Calculations on interstitial copper (Cu_i) in a-ZrO2 (site-to-site average) with HSE06 hybrid DFT (remark: this method missed its lab check; a learned potential made the glass; only 3 of 6 sites gave a value; often inside a band) yield a vertical transition level (+2 → +3) relative to the valence band maximum of -0.36 eV and a vertical charge transition level below the CBM, charge +2 to +3 of 5.55 eV.
Calculations on a-Si–B–O–N (26.8 at.% Si, 8.5 at.% B, 61.5 at.% O and 3.2 at.% N) with r2SCAN+rVV10 (remark: a learned potential made the glass) yield an electronic contribution to the dielectric constant of 2.23 and an ε(0) of 3.91.
Calculations on substitutional cadmium on the hafnium site (Cd_Hf) in a-HfO2 (site-to-site average) with HSE06 hybrid DFT (remark: this method missed its lab check; a learned potential made the glass; only 1 of 6 sites gave a value) yield a vertical transition level (0 → -1) relative to the valence band maximum of 5.48 eV and a vertical charge transition level below the CBM, charge 0 to -1 of 0.07 eV.
With r2SCAN+rVV10, we obtain for a-SiCOH (atomic ratio Si:C:O:H = 9:60:8:23, 2.259 g/cc) (remark: a learned potential made the glass; this method failed its lab check; its conductivities tend to be low) a thermal conductivity at room temperature from Allen-Feldman theory of 1.11 W/m-K and a coefficient of thermal diffusivity at room temperature of 0.595 mm²/s.
Calculations on a-AsSbSeS (atomic ratio As:Sb:Se:S = 11:17:61:11) with r2SCAN+rVV10 (remark: a learned potential made the glass; this method failed its lab check; its conductivities tend to be low) yield a κAF at 100 K of 0.137 W/m-K, a κAF at 150 K of 0.144 W/m-K, a κAF at 200 K of 0.147 W/m-K, a κAF at 250 K of 0.149 W/m-K, a κAF at 400 K of 0.150 W/m-K and a κAF at 500 K of 0.151 W/m-K.
Calculations on glassy IGZO (Ga:In:Zn = 38:34:28) with r2SCAN+rVV10 (remark: a learned potential made the glass) yield a harmonic specific heat at 500 K of 0.503 J/(g K) and a harmonic specific heat at 600 K of 0.518 J/(g K).
With r2SCAN with HSE06's shift, we obtain for a-AgGaSe (atomic ratio Ag:Ga:Se = 14:6:80) (remark: a learned potential made the glass) an optical constant n at 1550 nm of 3.438.
Calculations on amorphous Sb15Te56S20Se9 with r2SCAN+rVV10 (remark: a learned potential made the glass; this method failed its lab check; its conductivities tend to be low) yield a κAF at 100 K of 0.135 W/m-K, a κAF at 150 K of 0.140 W/m-K, a κAF at 200 K of 0.142 W/m-K, a κAF at 250 K of 0.143 W/m-K, a κAF at 400 K of 0.144 W/m-K and a κAF at 500 K of 0.144 W/m-K.
With r2SCAN+rVV10, we obtain for a-Si14.3Al11.1Ti6.8B3.6O64.2 (remark: a learned potential made the glass) a mass density (ρ) of 2.72 g cm⁻³.
Calculations on a-Zn19.4Ga14.3Hf8.4O57.8 with r2SCAN meta-GGA (remark: a learned potential made the glass) yield an εs of 12.926.
Calculations on a-AgSe9 with r2SCAN with HSE06's shift (remark: a learned potential made the glass) yield an optical constant n at 1550 nm of 3.286.
Calculations on a-Si26.1Mg7.1P2.1O64.7 with r2SCAN+rVV10 (remark: a learned potential made the glass; the cells have voids) yield a mass density (ρ) of 2.37 g cm⁻³.